Compound	Case	Method	Shortest bond from adsorbate C to surface Rh [Å]	C-H bond length within the adsorbate [Å]
CH2 adsorbed on Rh(111) precovered with 6.0 Cl per nm²	1.01 nm² cell	rev-vdW-DF2	1.99	1.10